Computed values

the reaction C2H6* → C2H5* + H* on Ru(10-15)
functional: rev-vdW-DF2
r(C···H) of the scissile bond in the transition structure: 1.52 angstrom
imaginary frequency of the transition state (magnitude, rigid slab): 892 1/cm
q_Bader(ads) at the TS: -0.11 e
ZPE difference between transition state and initial state: -0.17 eV

cyclo[CH(O)CHCH₂CH₂CHCH]_ad + O_ad → cyclo[CH(O)CHCH₂CHCHCH]_ad + OH_ad on the (211) surface of Rh
functional: rev-vdW-DF2
r(C···H) of the scissile bond in the transition structure: 1.41 angstrom
transition-state H–O distance for the bond being formed: 1.20 angstrom
imaginary frequency of the transition state (magnitude, rigid slab): 1510 1/cm
q_Bader(ads) at the TS: -1.12 e
ZPE difference between transition state and initial state: -0.16 eV

the reaction CHNH* → CNH* + H* on Mo(321)
functional: rev-vdW-DF2
r(C···H) of the scissile bond in the transition structure: 1.49 angstrom
imaginary frequency of the transition state (magnitude, rigid slab): 866 1/cm
q_Bader(ads) at the TS: -1.31 e
ZPE difference between transition state and initial state: -0.17 eV